Computed values

According to r²SCAN+rVV10, Tl2Ag2GeTe4 in Fmm2 has a crystal density of 7.52 g/cm3, a formation energy ΔE_cp relative to the most competing phases of 0 meV atom⁻¹ and a crystal binding energy relative to isolated atoms of 2.99 eV/atom. At the rev-vdW-DF2 level, β-copper monoselenide shows a crystal density of 5.95 g/cm3, a formation energy ΔE_cp relative to the most competing phases of 11 meV atom⁻¹ and a total density of states (TDOS) at E_F of 0.33 per eV per atom. As measured, CuSe (klockmannite (α), P63/mmc) has a density of 5.99 g/cm³. According to r²SCAN, Mn2Co3Al intermetallic in P-3m1 has a crystal density of 7.63 g/cm3, a formation energy ΔE_cp relative to the most competing phases of 38 meV atom⁻¹, a crystal binding energy relative to isolated atoms of 4.31 eV/atom and a total density of states (TDOS) at E_F of 0.82 per eV per atom. At the r²SCAN level, AgHg2BS4 in I-4 shows a crystal density of 6.45 g/cm3, a formation energy ΔE_cp relative to the most competing phases of 49 meV atom⁻¹ and a crystal binding energy relative to isolated atoms of 2.98 eV/atom. At the r²SCAN level, SrCaSi4 (strontium calcium silicide) in I-4m2 shows a crystal density of 3.07 g/cm3, a formation energy ΔE_cp relative to the most competing phases of 24 meV atom⁻¹, a crystal binding energy relative to isolated atoms of 4.16 eV/atom and a total density of states (TDOS) at E_F of 0.26 per eV per atom. As measured, SrCaSi4 (P-3m1) has a density of 2.93 g/cm³ (directly measured density). According to r²SCAN, Ca2FeNbO6 (calcium iron niobium oxide) in P21/c has a crystal density of 4.62 g/cm3, a formation energy ΔE_cp relative to the most competing phases of -11 meV atom⁻¹ and a crystal binding energy relative to isolated atoms of 6.10 eV/atom. At the r²SCAN level, Co2ZnGa intermetallic in I4/mmm shows a crystal density of 8.94 g/cm3, a formation energy ΔE_cp relative to the most competing phases of 49 meV atom⁻¹, a crystal binding energy relative to isolated atoms of 3.51 eV/atom and a total density of states (TDOS) at E_F of 0.54 per eV per atom. At the r²SCAN level, ZrMn6Sn6 in P6/mmm shows a crystal density of 7.69 g/cm3, a formation energy ΔE_cp relative to the most competing phases of 7 meV atom⁻¹, a crystal binding energy relative to isolated atoms of 3.57 eV/atom and a total density of states (TDOS) at E_F of 0.75 per eV per atom. According to r²SCAN, SrMgH4 in Cmc21 has a crystal density of 2.59 g/cm3, a formation energy ΔE_cp relative to the most competing phases of -6 meV atom⁻¹ and a crystal binding energy relative to isolated atoms of 2.63 eV/atom. According to r²SCAN, TmSc4Ag5 intermetallic in P4/mmm has a crystal density of 7.22 g/cm3, a formation energy ΔE_cp relative to the most competing phases of 4 meV atom⁻¹ and a total density of states (TDOS) at E_F of 0.66 per eV per atom. At the r²SCAN level, Sr3MgGeN4 in Pnna shows a crystal density of 4.68 g/cm3, a formation energy ΔE_cp relative to the most competing phases of -23 meV atom⁻¹ and a crystal binding energy relative to isolated atoms of 4.20 eV/atom. At the GGA-PBEsol level, Ti4V3 intermetallic in R-3m shows a crystal density of 5.48 g/cm3, a formation energy ΔE_cp relative to the most competing phases of 113 meV atom⁻¹ and a total density of states (TDOS) at E_F of 1.78 per eV per atom.